DFT results

Compound, Functional, Remark, Result
a-Hf0.61La0.31Zr0.08O1.85, DFT (r2SCAN), a learned potential made the glass, dielectric constant κ (static) 22.0
"amorphous silicon zirconium oxynitride (Zr/(Si+Zr) = 0.08, N/(N+O) = 0.4)", r2SCAN+rVV10, a learned potential made the glass, dens. 2.889 g/cm^3; Young's modulus 136 GPa; average cation coordination number 4.11; average nearest-neighbor bond length 1.726 Å; ΔE_f -2.14 eV per atom